Within DFT-r2SCAN, ScTiCoRu in F-43m is found to have a ΔH$_f$ of -0.52 eV atom⁻¹.
Within r²SCAN+rVV10, SbSe2 in P-3m1 is found to have a L* (CIELAB colour) of 64, a CIELAB red-green coordinate a* of -3, a CIELAB b* (+ yellow, − blue) of -8 and a chroma (C*$_{ab}$) of 9.
V4O3F9 in P1 was studied in r²SCAN+U, where its nearest-neighbour V–O distance equals 1.63 Å and its nearest-neighbour V–F distance equals 1.90 Å.
Rb3K2AuBi2 in R-3m was studied in r²SCAN shifted to the HSE06 gap + SOC, where its ordinary refractive index at 589 nm equals 3.01 and its refractive index along the c axis at 589 nm equals 3.79.
Within DFT-r2SCAN, La$_{12}$Ni$_6$In in Im$\bar{3}$ is found to have an unscreened plasma frequency of 2.11 eV, a root mean square (RMS) electron velocity on the Fermi surface of 2.22 ×10⁵ m/s and a λ × ρ$_0$ of 26.5 ×10⁻¹⁶ Ω m².
K6H2Cl3F in C2/m was studied in r²SCAN+rVV10, where its ΔH$_f$ equals -1.72 eV atom⁻¹.
La$_3$CoAl$_2$O$_9$ in P$\bar{3}$m1 was studied in r²SCAN+U, where its electric field gradient (EFG) V$_{zz}$ at cobalt nuclei equals 0.167 ×10²¹ V/m², its cobalt electric field gradient (EFG) asymmetry parameter equals 0.00, its unsigned quadrupole coupling constant (QCC) of Co equals 1.69 MHz, its frequency of the uppermost Co NQR line equals 0.363 MHz, its electric field gradient (EFG) V$_{zz}$ at aluminum nuclei equals 0.054 ×10²¹ V/m² and its aluminum electric field gradient (EFG) asymmetry parameter equals 0.00.
Ba$_6$Pd$_2$Ge in Fmmm was studied in r²SCAN+rVV10, where its electric field gradient (EFG) V$_{zz}$ at palladium nuclei equals 1.30 ×10²¹ V/m², its palladium electric field gradient (EFG) asymmetry parameter equals 0.70, its unsigned quadrupole coupling constant (QCC) of Pd equals 20.7 MHz, its frequency of the uppermost Pd NQR line equals 5.77 MHz, its electric field gradient (EFG) V$_{zz}$ at germanium nuclei equals -2.73 ×10²¹ V/m² and its germanium electric field gradient (EFG) asymmetry parameter equals 0.96.
Ca$_2$Zn$_5$Si$_3$ in P4mm was studied in DFT-r2SCAN, where its worst-axis ρ$_{0λ}$ equals 63.1 ×10⁻¹⁶ Ω m².
FrAg(NO$_3$)$_2$ in C2/m was studied in DFT-r2SCAN, where its Ag 4d electron count per atom (filled states) equals 9.9, its silver 4d band centre (filled states only, valence band top at zero) equals -1.22 eV, its N 2p electron count per atom (filled states) equals 1.8, its nitrogen 2p band centre (filled states only, valence band top at zero) equals -8.25 eV, its O 2p electron count per atom (filled states) equals 4.5 and its oxygen 2p band centre (filled states only, valence band top at zero) equals -3.74 eV.
SrCl$_2$F$_2$ in C2/m was studied in r²SCAN + SOC, where its spin splitting of the valence band equals 0.00 meV, its spin-splitting parameter α of the valence band equals 0.00 eV Å, its spin-orbit-induced spin splitting in the conduction band equals 0.00 meV and its conduction-band spin-splitting coefficient α equals 0.00 eV Å.
Ba$_2$Pt in P$\bar{3}$m1 was studied in r²SCAN+rVV10, where its average atomic basin volume of barium from Bader analysis equals 45.5 Å3 and its average atomic basin volume of platinum from Bader analysis equals 42.9 Å3.